Calculated properties

| Crystal | Space group | Theory | Remark | Result |
|---|---|---|---|---|
| BaZrN2 | P4/nmm, no. 129 | GAM | - | atomic volume 18.8 A^3/atom |
| Sc4Pt3 | R-3m | HSE06 | doubtful: it includes the strain energy of another functional's geometry | heat of formation -1.29 eV/atom |